With optB88-vdW, we obtain for MgSc3Pt2 (P4/mmm) a volume per atom of 19 A^3/atom.

With DFT (r2SCAN), we obtain for Cs4AuCuAs2 (C2/m) (at 4 GPa) a volume per atom of 31 A^3/atom.

Calculations on NiAu4 (I4/m) with HISS yield a volume per atom of 16 A^3/atom.

Calculations on Ca2Pd3Si (R-3m) (-1% biaxial strain in the (11-20) plane) with DFT (r2SCAN) yield a volume per atom of 18 A^3/atom.

With DFT-LDA, we obtain for LaAg2InO4 (P-3m1) a lowest zone-center optical phonon frequency (negative if imaginary) of 26.98 cm-1.

Calculations on Sn2Ge3 (C2/m) with DFT (r2SCAN) (remark: metallic, and in good metals electrons carry most of the heat; the lattice part leaves out scattering by electrons, so may be too high) yield a lowest zone-center optical phonon frequency (negative if imaginary) of 51.93 cm-1, a mean phonon thermal conductivity κ_ph at a temperature of 300 K of 17.50 W/m·K and a directionally averaged lattice thermal conductivity at 300 K without isotope scattering of 18.60 W/m·K.

With DFT (r2SCAN), we obtain for BaLaZn2Si2 (P-3m1) a length of lattice vector a of 4.271 angstrom, a c of 9.345 angstrom, a ρ_calc of 5.209 g/cm^3, an avg. NN distance r_NN of 2.775 angstrom, a minimum distance from La to its nearest neighbors of 3.246 angstrom and a maximum first-shell bond length around lanthanum of 3.259 angstrom.

With MACE-MPA-0 (machine-learned potential), we obtain for OsCu5 (Cmmm) a volume per atom of 12 A^3/atom.

With DFT (PBEsol), we obtain for BeZn3S4 (P-43m) (-0.8% uniaxial strain along [001]) a strain energy of 0.275 meV/atom and a uniaxial stress σ (positive in tension) of -0.558 GPa.

With DFT (PBEsol), we obtain for Ag2YBiTe4 (P2/m) an enthalpy of formation of -0.5 eV per atom.

Calculations on PdPtAuCu2 (Cm) with EAM (force field) yield a transverse acoustic velocity v_T in polycrystalline form of 1.773 km/s and a Debye temperature from elastic constants of 248.1 K.

With hybrid DFT (HSE06), we obtain for Co2AlSi2 (P-3m1) (+3% biaxial strain in the (0001) plane) (remark: without LO-TO splitting) a top zone-centre optical mode of 452 cm-1.

Calculations on LuTi2Ga4 (I4/mmm) with OFR2 yield a density of states within about 0.4 eV of the Fermi energy of 0.743 states/eV per atom.

With AM05, we obtain for LaAgZnAl2 (Imm2) an enthalpy of formation of -0.4 eV per atom.

With DFT (PBEsol), we obtain for TaVN2 (P-6) a lowest zone-center optical phonon frequency (negative if imaginary) of 132.7 cm-1.

Calculations on MgCaSe2 (R3m) with DFT (PBEsol) (remark: doubtful) yield a κ_L along the c axis at 300 K of 2.490 W/m·K.

With DFT-LDA, we obtain for CaLaPdGa (F-43m) an enthalpy of formation of -0.6 eV per atom.

With DFT (PBEsol), we obtain for MgTaPt2 (P4/mmm) a Debye temperature from elastic constants of 326.4 K.

Calculations on Ba2PbV6O18 (C222) with vdW-DF2 (remark: doubtful: it includes the strain energy of another functional's geometry) yield an energy of mixing ΔE_mix (reference states: BaV2O6 and PbV2O6, both in space group C222) of 1.173 meV/atom.

Calculations on SnGeSi6 (P3m1) with DFT-LDA yield a volume per atom of 21 A^3/atom.

With r2SCAN+SOC, we obtain for Rh3Ag2Sb (P-3m1) (-1.2% biaxial strain in the (0001) plane) a density of states within about 0.2 eV of the Fermi energy of 0.772 states/eV per atom, a strain energy of 4.860 meV/atom and an average in-plane stress (tensile positive) of -4.153 GPa.

With rSCAN, we obtain for Nb3MoCo2 (Fmm2) a density of states within about 0.2 eV of the Fermi energy of 0.880 states/eV per atom.

Calculations on MgIn2O4 (Imma) with hybrid DFT (HSE06) yield a theoretical min. direct gap of 2.980 eV.

With r2SCAN+rVV10+SOC, we obtain for Rb2ZrClI2Br3 (Fmm2) (remark: doubtful) an electron effective mass of 1.25 m0.

With MACE-MPA-0 (machine-learned potential), we obtain for La2TiNbGe2 (P-4m2) (+2% biaxial strain in the (001) plane) a volume per atom of 24 A^3/atom.

Calculations on Cd3STe2 (Imm2) (-3% biaxial strain in the (001) plane) with hybrid DFT (HSE06) yield a theoretical E_g of 1.3 eV.

Calculations on YSc2GaN4 (Cmmm) (-1.6% biaxial strain in the (001) plane) with DFT (r2SCAN) yield a strain energy of 8.085 meV/atom and an average in-plane stress (tensile positive) of -6.768 GPa.

Calculations on ScBiO3 (Cc) (+3% biaxial strain in the (001) plane) with PBE0 yield a theoretical E_g of 4.8 eV.

With hybrid DFT (HSE06), we obtain for Sc3Te2S2 (C2/m) a density of states within about 0.4 eV of the Fermi energy of 0.256 states/eV per atom.

With r2SCAN+D3(BJ), we obtain for Bi2Sb2SSeTe4 (Cm) (-1% uniaxial strain along [001]) a length of lattice vector a of 20.34 angstrom, a b-axis lattice constant of 4.249 angstrom, a c of 7.267 angstrom, a ρ_calc of 6.844 g/cm^3, an avg. NN distance r_NN of 2.904 angstrom and a minimum distance from S to its nearest neighbors of 2.575 angstrom.

With DSH, we obtain for Cs2SrF4 (I4/mmm) (at 2 GPa) a theoretical E_g of 11.4 eV.

With CHGNet 0.3.0 (machine-learned potential), we obtain for La2NiP2 (I4/mmm) (+1.5% biaxial strain in the (100) plane) (remark: without LO-TO splitting) a top zone-centre optical mode of 339 cm-1.